* amorphous In-Ga-Zn-O (In:Ga:Zn = 2:3:1), O atom (bonded to 1 In, 1 Ga and 1 Zn; 2.84 Å from the defect) at an O vacancy holding one H (charge -1; as H on metal; the missing O was bonded to 2 In, 1 Ga and 1 Zn; nearest metals In at 1.5 Å, In at 1.8 Å, In at 2.6 Å, In at 2.8 Å and Ga at 3.4 Å): r²SCAN (remark: such values missed their lab check; a learned potential made the glass; metals trap two of the electrons, and in HSE06 such forms are almost never as stable as charge +1) ¹⁷O quadrupole coupling C_Q (eQV_zz/h) 5.18 MHz, electric-field-gradient (EFG) asymmetry η 0.47
* reaction Ru(chd)(CO)3* → Ru(chd)(CO)2* + CO* on Ru(0001) precovered with 7.5 H per nm², 1.59 nm² cell, chd: 1,3-cyclohexadiene: rev-vdW-DF2 d(Ru–C) at the transition state for the bond being cleaved 2.66 Å, ν_imag of the transition state (magnitude, slab frozen) 65 cm-1, net charge on the adsorbate at the saddle point (Bader partitioning) -1.08 e, zero-point energy correction to the forward activation energy -0.01 eV
* amorphous ternary oxide containing gallium and zinc in a mole ratio of 1 to 1, O atom (bonded to 2 Ga and 1 Zn; 3.27 Å from the defect) at an O vacancy holding two H (charge 0; as two H on metals; the missing O was bonded to 2 Ga and 1 Zn; nearest metals Ga at 1.8 Å, Zn at 1.9 Å, Ga at 2.2 Å, Zn at 3.2 Å and Ga at 3.2 Å): HSE06 on r2SCAN geometries (remark: such values missed their lab check; a learned potential made the glass) ¹⁷O quadrupole coupling C_Q (eQV_zz/h) 5.10 MHz
* SiO2 (amorphous, Si:OH = 6:1, model formula Si36O75H6), reaction Si-O + H2O → Si-OH + H-O of one molecule with one Si-O bond, at one 1.62 Å bond picked for a low product, with the attacked Si bonded to 4 O, and the leaving O to 2 Si at an angle of 152° to the bond, at the transition state: r2SCAN+rVV10 (remark: the glass is a bond-switching model) net Bader charge of the silicon atom under attack 3.25 e, atoms-in-molecules (AIM) net charge of the leaving oxygen -1.55 e, Bader charge of the molecule-derived O -1.42 e, net Bader charge on the transferring H 0.64 e
* amorphous In-Ga-Zn-O (In:Ga:Zn = 4:2:3), In atom (bonded to 5 O; to 6 O without the defect; 2.22 Å from the defect) at an O vacancy (charge 0; the missing O was bonded to 3 In; nearest metals In at 1.6 Å, In at 2.0 Å, In at 2.2 Å, Ga at 3.0 Å and Zn at 3.2 Å): r²SCAN (remark: such values missed their lab check, which had only other elements; a learned potential made the glass) C_Q(¹¹⁵In) -291 MHz, electric-field-gradient (EFG) asymmetry η 0.34
* InGaZnO4 (amorphous), O atom (bonded to 2 In and 1 Ga; to 3 In and 1 Ga without the defect; 3.23 Å from the defect) at an O vacancy holding two H (charge +2; as one H on metal and a hydroxyl; the missing O was bonded to 2 Ga and 1 Zn; nearest metals Ga at 1.8 Å, Ga at 1.9 Å, Zn at 2.5 Å, Zn at 3.9 Å and Ga at 3.9 Å): r²SCAN (remark: not checked against measurements; a learned potential made the glass; without the cell's charged background, about 0.2 eV higher per unit of positive charge; with the core hole its sign may differ) O 1s XPS binding energy shift (initial-state approximation) referenced to the mean of all O sites in the defect-free film -0.34 eV, initial-state O 1s core-level shift (CLS) from the same atom's binding energy in the pristine structure -0.28 eV
* monoclinic hafnia, Ir at an interstitial site, charge +1, atom: Hf with 7 O at 2.08 to 2.24 Å and 1 Ir at 2.54 Å, 2.5 Å from the defect: r²SCAN ground-state Bader charge of Hf 2.56 e, Bader charge difference Δq of Hf (defective minus pristine crystal) -0.09 e
* *WO2Cl2 + *Zn → *WO2Cl + *ZnCl on W(110): harmonic transition-state theory on rev-vdW-DF2 (remark: this method missed its lab check on barriers; a pose with a barely broken bond is lower; only an estimate, as no saddle converged) log10 of the forward rate constant in s⁻¹ at 200 °C, per site at unit coverages 10.0, log10 of the forward rate constant in s⁻¹ at 300 °C, per site at unit coverages 10.4, log10 of the forward rate constant in s⁻¹ at 400 °C, per site at unit coverages 10.7